Computed values

TiSnS3Se (Cm), sheet, 1 layer by HISS (remark: doubtful) → ionization energy 6.98 eV
Hf2Zr2SnS10 (C2/m), 2D sheet, 2 ML by rVV10 → calculated direct gap E_g,dir 1.315 eV
La2FeZnO6 (R-3), Ti(La), 1 out of 8 by r²SCAN → net spin magnetisation per cell 17 μB, highest spin moment of any atom 3.947 μB
La3Rh2CuIn3 (P-62m) by PET-OMAD-S (machine-learned potential) → formation energy from the elements -0.66 eV atom⁻¹
EuCuGa2 (Cmcm) by GGA-PBEsol → bulk modulus B 65 GPa
Cs2KNiF6 (Fm-3m), Rb(Cs), 1 out of 8 by AM05 (remark: doubtful: it includes the strain energy of another functional's geometry) → ΔE_sub 0.25 eV
CsLiTlBi (11-20) surface (R3m), 7.3 Å thick film by GGA-PBEsol → ionization energy 3.18 eV
beta-SrCN2 (R-3m), (10-10) surface, 3.4 Å film by HISS → ionization energy 4.91 eV